Computed values

Formula, Space group, Theory, Enthalpy of formation [eV/atom]
Mn5Fe, Cmmm, r²SCAN, 0.04